formula, case, theory, remark, electron injection barrier shift (positive = EWF increase) [eV]
La on Ti's site in a stack of amorphous HfO2 between TiN(001) electrodes with 5.2 more O per nm², "1.2 Å from the electrode's outer plane at interface 1, at a site bonded to 5 N + 1 O, 8.6×10¹³ per cm²", DFT (r2SCAN), one site in one model; includes a wider rearrangement of the stack; only its sign was checked against measurements, 0.13